{"compound": "hydroxylated α-Al2O3(1-102), with 4.1 terminal OH and 4.1 bridging OH per nm², after adsorbing 4.9 HF per nm²", "system": "in-plane supercell area: 1.22 nm2", "method": "r2SCAN+rVV10", "remark": "from a provisional projection; the starting surface has a lower form", "mean ICOHP of the intact Al–O back bonds before modification, for surface Al bonded to 1 F of the added atoms [eV]": -4.76, "avg. ICOHP (Al–O back bonds, intact), after modification, surface Al bound to 1 added F [eV]": -4.43}
{"compound": "half-monolayer (2×1)-O structure on W(110), with O in threefold-coordinated hollows, after adsorbing F at an areal density of 14.2 × 10¹⁴ cm⁻²", "system": "in-plane supercell area: 1.13 nm2", "method": "r2SCAN+rVV10", "remark": "a rebuilt layer, which a real surface needn't reach; from a provisional projection", "average ICOHP of the intact W–O back bonds before surface modification (lifted surface W bonded to 5 added F) [eV]": -4.43, "post-modification average ICOHP of the intact back-bonds to O from a raised surface W coordinated to 5 added F [eV]": -6.67}